| crystal | case | method | remark | result |
|---|---|---|---|---|
| clean TiN(100) | ordered monolayer of the phosphonic acid C8H19O3P (R-PO(OH)2 → RPO3H* + ½ H2, R = octyl) | rev-vdW-DF2 | not checked against measurements; a small difference, which magnifies errors | grafting energy per additional molecule between grafting densities of 3.20 and 3.74 nm⁻² (negative = favourable) -4.0 eV; grafting energy per additional molecule between grafting densities of 3.74 and 4.48 nm⁻² (negative = favourable) -3.7 eV |
| 3C-SiC | Mgᵢ migration, path: the lowest for long-range travel, charge +2 | HSE06 | not checked against measurements | activation energy for migration 2.61 eV; activation volume for migration (positive when the barrier increases with pressure) 1.5 Å3; strain derivative of the migration barrier for biaxial strain in the (001) plane (tensile positive) -28 meV/%; min. dE_m/dε over orientations (uniaxial stress ∥ [110], tensile ε > 0) -79 meV/%; maximum strain derivative of the migration barrier over orientations, uniaxial stress along [110] (tensile strain positive) 49 meV/% |